With GGA-PBE, we obtain for Zn_{Ga} in a sheet of InGa2Al3Te6 (1 in 6) a theoretical largest gap near EF of 1.336 eV and a theoretical E_LUMO − E_HOMO of 0.000 eV. Calculations on the (101) surface plane of γ-TiCu (#129) (8.3 Å film) with BLYP yield a DOS within ~0.2 eV of EF of 1.077 states/eV per atom. With GGA-PBEsol, we obtain for beta-Ge3N4 (P63/m) a theoretical energy gap of 1.98 eV. Calculations on Ca2SbCl (P3m1) with PBE+D3 (remark: doubtful) yield a hole eff. mass (directional harmonic avg.) of 0.800 mₑ.